Computed values

* wurtzite gallium nitride, Zn incorporated on the Ga sublattice next to Zn incorporated on the Ga sublattice, charge 0, spin 1, about Cs symmetry, nucleus: Ga with 4 N at 1.92 to 1.97 Å, 3.3 Å from the atom with the most spin: r2SCAN on HSE06 geometries (remark: probably depends on the cell's size) ⁶⁹Ga quadrupole coupling constant -10.4 MHz, Voronoi atomic spin population ρ 0.001 electrons
* monoclinic gallium oxide, Mg incorporated on the Ga sublattice next to F incorporated on the O sublattice, charge +1, spin 1/2, on the O site with 3 Ga at a mean 1.91 Å and the Ga site with 6 O at a mean 2.00 Å, about C1 symmetry, nucleus: Ga with 6 O at 1.93 to 2.11 Å, 2.11 Å from the atom with the most spin: HSE06 ⁶⁹Ga quadrupole coupling constant 20.3 MHz, nuclear quadrupole coupling asymmetry η 0.16, Voronoi atomic spin population ρ -0.006 electrons, local s-channel spin population (PAW-sphere projection) -0.002 electrons, integrated p spin density inside the atomic PAW sphere -0.005 electrons, N_d↑ − N_d↓ in the atom's PAW sphere -0.001 electrons